First-principles data

* 180° polarization domain wall on (21-30) in wurtzite-structure MgS, an IDB* broken by a kink at every 2.5 cells, which steps forward by shifting these kinks along, with both directions across the polar axis strained by -3%: LDA on r²SCAN+rVV10 geometries (remark: not checked against measurements) DW energy 130.6 mJ/m², domain-wall migration barrier per unit area 94.0 mJ/m²
* the 180° domain wall on (31-40) in wurtzite CdSe, an IDB* with a kink every 3½ cells, whose step moves those kinks, at +3% biaxial strain across the polar axis: GGA-PBEsol (remark: not checked against measurements) DW energy 77.7 mJ/m², domain-wall migration barrier per unit area 36.1 mJ/m², polarization change across the domain wall 90.6 μC/cm²
* 180° ferroelectric domain wall parallel to (110) in the polar orthorhombic (Pca2_1) phase of Hf0.5Zr0.5O2, with the tetragonal pattern reversed and the polar layers in register, cations ordered in planes that alternate along b: r²SCAN (remark: not checked against measurements) DW energy 177.2 mJ/m², wall-migration energy barrier for a single step of the entire wall, with O moving across the cation plane 58.6 mJ/m², ΔP_wall, oxygen crossing the cation plane 136.9 μC/cm²
* 180° polarization domain wall on (10-10) in wurtzite-structure Al0.667Yb0.333N, IDB* (zigzag) domain wall, one random supercell of 216 sites, no configurational averaging: HSE06 on r²SCAN+rVV10 geometries (remark: not checked against measurements) DW energy 145 mJ/m², mean Eb for domain wall motion by one step, wall kept flat 371 mJ/m²
* 180° polarization domain wall on (10-10) in wurtzite-structure Ga0.935Sc0.065N, IDB* (zigzag) domain wall, one random supercell of 216 sites, no configurational averaging: LDA on r²SCAN+rVV10 geometries (remark: not checked against measurements) DW energy 312 mJ/m², mean Eb for domain wall motion by one step, wall kept flat 535 mJ/m²
* 180° polarization domain wall on (11-20) in wurtzite-structure CuBr, inversion domain boundary of armchair type, +3% equibiaxial strain ⊥ c: r²SCAN (remark: not checked against measurements) DW energy 20.7 mJ/m², domain-wall migration barrier per unit area 42.3 mJ/m², polarization change across the domain wall 52.9 μC/cm²
* 180° polarization domain wall on (21-30) in wurtzite-structure GaN, array of kinks spaced 2.5 cells apart on an IDB*, wall moves as the kinks move: GGA-PBEsol (remark: not checked against measurements) DW energy 363.6 mJ/m², domain-wall migration barrier per unit area 200.5 mJ/m², polarization change across the domain wall 267.6 μC/cm²
* 180° polarization domain wall on (11-20) in wurtzite-structure Zn0.833Ca0.167O, {11-20} inversion domain boundary, 240 sites, one random draw of the alloy disorder: PBEsol on r²SCAN+rVV10 geometries (remark: not checked against measurements) DW energy 156 mJ/m², mean Eb for domain wall motion by one step, wall kept flat 106 mJ/m²
* 90° H-T (head-to-tail) DW with wall plane (011) in ZrO2 (Pca2_1, No. 29), a twin that exchanges b and c, by the operation (a,c,-b): HSE06 on r²SCAN+rVV10 geometries (remark: not checked against measurements) DW energy 514.6 mJ/m², DW motion barrier for a uniform one-step displacement of the whole wall, O confined to its cation tetrahedron 85.6 mJ/m²
* 180° ferroelectric domain wall parallel to (010) in the polar orthorhombic (Pca2_1) phase of Hf0.875Ce0.125O2, wall without reversal of the tetragonal pattern, polar layer facing polar layer, one random supercell of 216 sites: PBEsol on r²SCAN+rVV10 geometries (remark: not checked against measurements) DW energy 289 mJ/m², mean barrier for the wall to move one step, held flat (with oxygen staying in its cation tetrahedron) 28 mJ/m²
* 180° polarization domain wall on (10-10) in wurtzite-structure Al0.667Mg0.167Zr0.167N, IDB* (zigzag) domain wall, one random supercell of 216 sites, no configurational averaging: HSE06 on r²SCAN+rVV10 geometries (remark: not checked against measurements) DW energy 159 mJ/m², mean Eb for domain wall motion by one step, wall kept flat 299 mJ/m²
* 180° polarization domain wall on (21-30) in wurtzite-structure Al0.667Y0.333N, kinked IDB*, kink spacing 2½ cells, migrating by kink motion, single random configuration of 216 sites: r²SCAN on r²SCAN+rVV10 geometries (remark: not checked against measurements) DW energy 213 mJ/m²